4H-CSi (P6$_3$mc), Ni substituting for Si (Ni$_{Si}$), 4H polytype, charge -1, spin 3/2, on the hexagonal site of Si, about C3v symmetry, nucleus: C with 3 Si at 1.85 Å and 1 Ni at 1.98 Å, 1.98 Å from the atom with the most spin, mean of 3 alike by hybrid DFT (HSE06) -> isotropic ¹³C hyperfine coupling constant 16.4 MHz, anisotropic ¹³C HFC A$_{aniso}$ (A∥ = A$_{iso}$ + 2A_aniso) 5.98 MHz, local spin population from Voronoi analysis 0.212 electrons, spin-up minus spin-down s occupation in the atom's PAW sphere 0.010 electrons, PAW-sphere p spin population of the atom 0.106 electrons